Q: What does r2SCAN give for tetragonal intermetallic Y2Ni4Ga3Sn [P-4m2]?
A: The per-atom electron population of the occupied Ga(4p) states is 2.5, the occupied Ga 4p band center relative to the Fermi level is -2.91 eV, the per-atom electron population of the occupied Sn(5s) states is 1.3, the occupied Sn 5s band center relative to the Fermi level is -8.11 eV, the per-atom electron population of the occupied Sn(5p) states is 2.9 and the occupied Sn 5p band center relative to the Fermi level is -3.60 eV.

Task: estimate the r2SCAN result for monoclinic potassium cadmium fluoride K2Cd3F8 [C2/m].
Answer: per-atom electron population of the occupied K(3p) states 6.0, potassium 3p band centre (filled states only, valence band top at zero) -9.73 eV, per-atom electron population of the occupied Cd(4d) states 10, cadmium 4d band centre (filled states only, valence band top at zero) -4.83 eV, per-atom electron population of the occupied F(2p) states 5.8 and fluorine 2p band centre (filled states only, valence band top at zero) -1.48 eV

Q: What does r2SCAN+U+rVV10 give for monoclinic europium manganese iodide EuMnI4 [P2/m]?
A: The per-atom electron population of the occupied Eu(5d) states is 1.4, the per-atom electron population of the occupied Eu(4f) states is 7.0, the europium 4f band centre (filled states only, valence band top at zero) is -0.12 eV, the per-atom electron population of the occupied Mn(3d) states is 5.2, the manganese 3d band centre (filled states only, valence band top at zero) is -6.03 eV and the per-atom electron population of the occupied I(5p) states is 5.4.

Task: estimate the r2SCAN result for orthorhombic barium protactinium oxide Ba2Pa2O7 [Imma].
Answer: per-atom electron population of the occupied Ba(5p) states 5.9, barium 5p band centre (filled states only, valence band top at zero) -10.74 eV, per-atom electron population of the occupied Pa(6d) states 1.6, protactinium 6d band centre (filled states only, valence band top at zero) -2.89 eV, per-atom electron population of the occupied Pa(5f) states 1.5 and protactinium 5f band centre (filled states only, valence band top at zero) -1.62 eV